Experimentally, SiO2 (P3221) has an electronic permittivity of 2.4 (α-quartz), a refractive index of 1.544 (quartz, optical frequencies) and a size of the birefringence of 0.009 (quartz (amethyst), single crystal). When alpha-quartz SiO2 [P3221] is calculated with DFT-LDA, the lowest optical phonon at the zone centre (negative if imaginary) is 127.5 cm⁻¹, the mean electronic relative permittivity is 2.536, the long-wavelength refractive index (mean over directions) is 1.593 and the birefringence (extraordinary less ordinary index) is 0.011. When InPt2Fe [#123] is calculated with SOGGA (remark: not the ground state), the lowest optical phonon at the zone centre (negative if imaginary) is 80.29 cm⁻¹. When AlGa2La2As5 [#119] (on the lattice of In2Ga2AlAs5) is calculated with DFT (r2SCAN), the lowest optical phonon at the zone centre (negative if imaginary) is -62.22 cm⁻¹. When Sc2S [#164] (+3.6% uniaxial strain along [1-100], other dimensions held) is calculated with DFT (PBEsol), the lowest optical phonon at the zone centre (negative if imaginary) is 166.7 cm⁻¹. When BSe [#164] is calculated with r2SCAN+D3(BJ), the lowest optical phonon at the zone centre (negative if imaginary) is 131.9 cm⁻¹. We ran DFT (PBEsol) on Hf2GeN4 [#122] (-2.4% uniaxial strain along [001]) and found that its lowest optical phonon at the zone centre (negative if imaginary) is 75.88 cm⁻¹, its mean electronic relative permittivity is 7.887, its long-wavelength refractive index (mean over directions) is 2.808 and its birefringence (extraordinary less ordinary index) is 0.093. When In2Ca2SrAs4 [#12] is calculated with DFT (r2SCAN), the lowest optical phonon at the zone centre (negative if imaginary) is 61.57 cm⁻¹. We ran hybrid DFT (HSE06) on GeTiO4 [#9] (-2% biaxial strain in the (100) plane) and found that its lowest optical phonon at the zone centre (negative if imaginary) is 22.58 cm⁻¹. We ran DFT (PBEsol) on TiAg2F6 [#162] and found that its lowest optical phonon at the zone centre (negative if imaginary) is 23.93 cm⁻¹, its mean electronic relative permittivity is 3.444, its long-wavelength refractive index (mean over directions) is 1.856 and its birefringence (extraordinary less ordinary index) is 0.022. When AgSr4 [#221] is calculated with PET-OMat-S (machine-learned potential), the lowest optical phonon at the zone centre (negative if imaginary) is 38.36 cm⁻¹. We ran DFT (PBEsol) on cubic MgRbCl3 and found that its lowest optical phonon at the zone centre (negative if imaginary) is 67.29 cm⁻¹, its mean electronic relative permittivity is 2.914, its long-wavelength refractive index (mean over directions) is 1.707 and its birefringence (extraordinary less ordinary index) is 0.000. We ran DFT (r2SCAN) on Ca4BaTe5 [#12] (-4.5% biaxial strain in the (001) plane) and found that its lowest optical phonon at the zone centre (negative if imaginary) is 58.95 cm⁻¹. We ran DFT (PBEsol) on CoFe2 [#139] and found that its lowest optical phonon at the zone centre (negative if imaginary) is 245.1 cm⁻¹. When L21-AlNi2Ti is calculated with EAM (force field), the lowest optical phonon at the zone centre (negative if imaginary) is 169.0 cm⁻¹. When AuCuBa2 [#194] (+0.75% uniaxial strain along [1-100]) is calculated with CHGNet 0.3.0 (machine-learned potential), the lowest optical phonon at the zone centre (negative if imaginary) is 11.30 cm⁻¹. When Sn2HfS4Se2 [#8] (-2.4% biaxial strain in the (001) plane) is calculated with r2SCAN+D3(BJ), the lowest optical phonon at the zone centre (negative if imaginary) is 42.29 cm⁻¹.